Computed values

1. trigonal MgZn2As2 (P-3m1): GW (G0W0@r²SCAN) theoretical bandgap energy 0.9 eV
2. triclinic Al(NO3)(SeO4)·7H2O (P-1): HSE06 hybrid DFT theoretical bandgap energy 5.9 eV